First-principles data

1. CrMn<sub>2</sub>InN (space group P4/mmm): DFT (r2SCAN) electric field gradient V<sub>zz</sub> at N -1.70 ×10²¹ V/m², N-site field-gradient asymmetry parameter 0.00, unsigned quadrupole coupling constant (QCC) of N 0.840 MHz, position of the highest-frequency peak in the nitrogen NQR spectrum 0.630 MHz